First-principles data

Within a tunnelling model on r2SCAN (VASP, relaxed), Se for Si in plane 2 (site 1, with 1 Ti and 4 Si as neighbours) at a contact of amorphous Ti0.50Si0.50 on Si, wide sample 1 is found to have a log10 of the specific contact resistivity in Ω·cm² of -9.34. Si-site P at the junction of amorphous Ti0.50Si0.50 with Si (wide sample no. 6, plane 1, site no. 5, local environment: 1 Ti, 4 Si) was studied in a tunnelling model on HSE06 + spin-orbit coupling, where its log10 of the specific contact resistivity in Ω·cm² equals -9.06. Si0.5Ge0.5 contacted by amorphous Ti0.50(Si,Ge)0.50 (wide sample 7) with Ga in place of Ge at site 5 of plane 3 (neighboring atoms: 2 Ge, 2 Si) was studied in a tunnelling model on HSE06 + spin-orbit coupling (our DFT code), where its log10 of the specific contact resistivity in Ω·cm² equals -9.24. Within a tunnelling model on HSE06 + spin-orbit coupling, In for Si in plane 1 (site 1, with 1 Ti and 4 Si as neighbours) at a contact of amorphous Ti0.50Si0.50 on Si, sample 10 is found to have a log10 of the specific contact resistivity in Ω·cm² of -8.15. Se_Si at the a-Ti0.33(Si,Ge)0.67/Si0.5Ge0.5 contact (sample 2, plane 4, site 1, neighbours: 1 Ge, 3 Si) was studied in a tunnelling model on r2SCAN (VASP, unrelaxed), where its log10 of the specific contact resistivity in Ω·cm² equals -9.47. Within a tunnelling model on HSE06 + spin-orbit coupling, a-Ti0.50Si0.50/Si interface model 1 with B_Si in plane 4 (site 4, 4 Si in the first shell) is found to have a log10 of the specific contact resistivity in Ω·cm² of -8.98. the sulfur atom replacing silicon at film site 2, with 5 titanium and 1 silicon neighbours, in wide sample 8 of an amorphous Ti0.50Si0.50 contact to silicon was studied in a tunnelling model on HSE06 + spin-orbit coupling, where its log10 of the specific contact resistivity in Ω·cm² equals -8.93. Within a tunnelling model on HSE06 (our DFT code, unrelaxed), P substituting for Si in the film (site 1, 2 Ge and 2 Si neighbors) of the amorphous Ti0.50(Si,Ge)0.50/Si0.5Ge0.5 contact (sample 11) is found to have a log10 of the specific contact resistivity in Ω·cm² of -8.80.